Sn₅Ge₃Si₄ (P3m1, no. 156), Sb_Ge center (site 1 of 3), 1 of 9 replaced | PBEsol | calculated gap between the highest occupied and lowest unoccupied levels: 0.000 eV
La₂CoAl₈ (P4/mmm, no. 123), neutral Al_La center, 33-atom supercell, elemental reference states | HSE06 (remark: doubtful: it includes the strain energy of another functional's geometry) | E_form: 2.80 eV
CrAu₈Ag₂ (P-1, no. 2), (001) surface, 15.1-Å-thick slab | PET-OMat-S (machine-learned potential) (remark: not the ground state) | γ_surf: 0.93 J m-2
zinc telluride (P6₄22, no. 181), Pt_Zn center, 1 of 12 replaced | r²SCAN | calculated gap between the highest occupied and lowest unoccupied levels: 0.000 eV
V₂Ir₃Al (P4/mmm, no. 123), Cd_Al center, 1 of 4 replaced | rev-vdW-DF2 | mean density of states in a window of roughly ±0.4 eV centred on EF: 0.832 states/eV per atom
MnPt₃ (P6₃/mmc, no. 194), (0001) surface, 9.0-Å-thick slab | TM (remark: doubtful: it includes the strain energy of another functional's geometry) | γ_surf: 2.03 J m-2
Cs₃H₂F (I4/mmm, no. 139), (100) surface, 6.5-Å-thick slab | HLE17 | conduction band minimum below the vacuum level: 1.21 eV
Nb4Mo5 (I4/mmm), V substituting for Nb, 1 in 12 | HSE06 | substitution energy E_sub: 0.14 eV